Computed values

single indium adatom on a bare TiC(100) surface | transition-state theory on rev-vdW-DF2 with r²SCAN+rVV10's prefactor (remark: the same calculation in r2SCAN+rVV10 missed its lab check on barriers) | rate per path of hopping in the easiest direction (25 °C): 2.8e+09 s⁻¹ | rate per path of hopping in the easiest direction (100 °C): 8.3e+09 s⁻¹ | rate per path of hopping in the easiest direction (250 °C): 2.9e+10 s⁻¹
aqueous SiF3-N(CH3)SiH3 + HF + H3O⁺ reaction (Si–N cleavage, SiCN cluster model), 3 further explicit waters, etchant at 1 mol/L, its parts already together, an alternative to the lowest path found, associative path | ωB97M-V/SMD//B3LYP-D4 (remark: this method missed its lab check; rough, as a constrained structure stands in for a saddle; ωB97M-V's Si-N barriers are far below those from measured etch rates) | Gibbs energy barrier at 25 °C (largest rise from the reactants or any minimum reached first): 54.2 kJ/mol
GaAs (space group F-43m), Si on Ga's site at the As core of the perfect 60° dislocation, Burgers vector 1/2⟨110⟩, line along ⟨110⟩, glide plane (111), core structure: glide set, with a 5/7 ring and a single period, one defect per 16.0 Å of line | HSE06 on r²SCAN geometries (remark: the same calculation in r2SCAN missed its lab check in Si; includes the potential of a charged line, which depends on the cell) | binding energy to the dislocation (positive if they attract, Fermi level 0.17 eV above the valence band): 0.55 eV | binding energy to the dislocation (positive if they attract, Fermi level 1.08 eV above the valence band): 0.55 eV
the second intermediate in the aqueous cleavage of the Hf-O bond of Hf(OSiH3)2(OH)-OSiH3 (a cluster model of a silicate of Hf) by H2O2 (keeping its O-O bond), 3 further explicit waters, etchant at 1 mol/L, a path on which the metal first binds the new group; at this point: with the bond whole and a new group other than water on the metal | B3LYP-D4/C-PCM | Hf-O distance (bond to the leaving group): 2.324 Å
clean InP(001)-2×4 with mixed dimers, neutral B atom on In's site, 2.77 nm² cell | rev-vdW-DF2//r²SCAN+rVV10 (remark: r2SCAN+rVV10 missed its lab check; includes a rearrangement of the surface) | segregation energy from the sixth atomic layer to the second atomic layer (a fourfold site next to one cation) (negative if favourable): -0.29 eV
monoclinic HfO2 (space group P21/c), C on O's site next to Ta on Hf's site, charge +2, spin 1/2, on the O site with 3 Hf at a mean 2.08 Å, about C1 symmetry, nucleus: O with 1 C at 1.44 Å, 1 Ta at 2.19 Å and 2 Hf at 2.22 to 2.23 Å, 1.44 Å from the atom with the most spin | DD-PBE0 on HSE06 geometries | isotropic ¹⁷O hyperfine coupling a: -9.66 MHz | axial ¹⁷O hyperfine coupling b (A∥ = a + 2b): -12.0 MHz | quadrupole coupling eQVzz/h of ¹⁷O: -6.84 MHz | net spin on the atom (in its Voronoi cell): 0.072 electrons
the aqueous equilibrium [V(H2O)6]³⁺ + SO4²⁻ ⇌ [V(SO4)(H2O)5]⁺ + H2O, ligand, in any protonation state: sulfate | PBE0-D3(BJ)/SMD//B3LYP-D4 with no outer waters (remark: the same calculation in ωB97M-V/SMD missed its lab check; the method's mean absolute error on like measurements is 10.0 log units) | log10 of the binding constant at 25 °C: 20.2
amorphous In-Ga-Zn oxide (In:Ga:Zn = 1:4:1), Zn atom (bonded to 5 O; to 4 O without the defect; 3.10 Å from the defect) at interstitial H (charge +1; as a hydroxyl; nearest metals Ga at 2.4 Å, In at 2.7 Å, Ga at 3.0 Å, Zn at 3.1 Å and Ga at 3.4 Å) | r²SCAN (remark: not checked against measurements; a learned potential made the glass; without the cell's charged background, about 0.2 eV higher per unit of positive charge; with the core hole its sign may differ) | initial-state Zn 1s binding-energy shift (relative to its element's mean in the defect-free film): -0.07 eV | initial-state Zn 1s binding-energy shift (relative to the same atom without the defect): 0.45 eV
the aqueous equilibrium [Hg(C2H5NO2)(OH)]⁺ + H2O ⇌ [Hg(C2H4NO2)(OH)(H2O)] + H⁺, ligand, in any protonation state: glycinate | LC-ωPBE-D3(BJ)/SMD//B3LYP-D4 with no outer waters and a literature proton hydration energy (remark: the same calculation in ωB97M-V/SMD missed its lab check; the method's mean absolute error on like measurements is 4.1 log units) | pKa at 25 °C: 4.0
ZnInGaO4 (space group R3m), Sb on Ga's site, ordered model, neutral, 1e20 defects/cm³ | r²SCAN + T-matrix and Boltzmann transport (remark: this method missed its lab check; the real, disordered material conducts heat much less well; rough, as an atom is too loosely held to be harmonic) | lattice thermal conductivity at 300 K (along c): 10.5 W/(m K)
bare (0001)-oriented titanium surface, ordered monolayer of the thiol C18H38S (R-SH → RS* + ½ H2, R = octadecyl), 3.85 molecules per nm², 2 per cell | BEEF-vdW on rev-vdW-DF2 geometries (remark: not checked against measurements; r2SCAN+rVV10's magnetism here may be an artefact) | work function of the uncoated surface: 4.53 eV
non-crystalline Ga-Zn oxide of metal composition Ga:Zn = 1:2, O atom (bonded to 4 Zn; 2.96 Å from the defect) at an O vacancy holding one H (charge +1; as H on metal; the missing O was bonded to 1 Ga and 2 Zn; nearest metals Ga at 1.7 Å, Zn at 2.0 Å, Zn at 2.1 Å, Ga at 3.0 Å and Zn at 3.4 Å) | LAK on r²SCAN geometries (remark: such values missed their lab check; a learned potential made the glass) | quadrupole coupling C_Q of ¹⁷O: -1.52 MHz